First-principles data

Ca5Si3 (I4/mcm) was studied in r²SCAN with the RPA's correction, where its RPA-corrected average energy of a set of vacancies equals 1.39 eV. orthorhombic PdSi was studied in r²SCAN with the RPA's correction, where its RPA-corrected average energy of a set of vacancies equals 1.00 eV.